Computed values

Ag2HgSiSSe3 (Cm), As substituting for S, 1 in 4 / AM05 (remark: doubtful: it includes the strain energy of another functional's geometry) / substitutional energy: 1.2 eV
Ru6IrAg (P4/mmm), Pt substituting for Ag, 1 in 4 / DFT (r2SCAN) / substitutional energy: -2.2 eV
bridgmanite (MgSiO3) (Pnma), As substituting for Mg, 1 in 8 / DFT (r2SCAN) / substitutional energy: 8.3 eV
CdHg3SeTe3 (R3m), Br substituting for Se, 1 in 4 / DFT (r2SCAN) / substitutional energy: -0.1 eV
MoAs₂ (C2/m, No. 12), calcium on the molybdenum site (Ca(Mo)), substitution level 1/12 / DFT (r2SCAN) / substitutional energy: 0.4 eV
LiSr₂SiO₄F (P2₁/m, No. 11), zinc on the lithium site (Zn(Li)), substitution level 1/4 / r2SCAN+D3(BJ) / substitutional energy: 4.4 eV
beta-MoGe₂, nickel on the germanium site (Ni(Ge)), substitution level 1/18 / OFR2 (remark: doubtful: it includes the strain energy of another functional's geometry) / substitutional energy: 1.1 eV
tetragonal BaWO₄, cesium on the barium site (Cs(Ba)), substitution level 1/4 / DFT (r2SCAN) / substitutional energy: 6.2 eV
In5AlN5As (P1), Cd substituting for In (site 3 of 5), 1 in 10 / DFT (LDA) (remark: doubtful: it includes the strain energy of another functional's geometry) / substitutional energy: 0.7 eV
Ni₂In₃ (P-3m1, No. 164), ruthenium on the nickel site (Ru(Ni)), substitution level 1/12 / DFT-PBEsol (remark: doubtful) / substitutional energy: 0.6 eV
Ca₂MgCu₃As₄ (P-4m2, No. 115), nickel on the copper site (Ni(Cu)) (4-fold site), substitution level 1/12 / DFT-PBEsol / substitutional energy: 0.0 eV
AgCu3Al12 (Fmmm), Au substituting for Cu (next to 4 Ag and 8 Al), 1 in 6 / DFT (LDA) (remark: doubtful: it includes the strain energy of another functional's geometry) / substitutional energy: -0.4 eV